Crystal; Symmetry; System; Method; Remark; Incompressibility [GPa]
ScRu₂; Fd3̄m, #227; -; r²SCAN; -; 204
LaIr₂Zn₂; I4/mmm, #139; -; r²SCAN; -; 129
MoAu7; P-6m2; -; PBEsol; -; 185
CaSbO₃; C2/m, #12; -; PBEsol; -; 141
CuGaSiTe₄; I4̄, #82; -; MACE-MPA-0 (machine-learned potential); -; 32
Ag2ZnSiTe4; I-42m; -; MACE-MPA-0 (machine-learned potential); -; 39
ZrMoSn2S8; C2/m; -; PET-MAD-S 1.6 (machine-learned potential); -; 39
Al₃SiCP₂N; Pm, #6; -; MACE-MPA-0 (machine-learned potential); -; 119
Na₂ScSbS₄; P2/m, #10; -; PET-OMat-S (machine-learned potential); -; 46
Ta₃NbO₅; Cm, #8; -; MACE-MPA-0 (machine-learned potential); doubtful: it relaxed to a cell whose proportions differ from the given one's by over 8%; 227
Y₂AuIr; Fm3̄m, #225; -; PBEsol; -; 119
Al₂GeSe; I4̄2d, #122; under 4 GPa; PET-OMAD-S (machine-learned potential); -; 75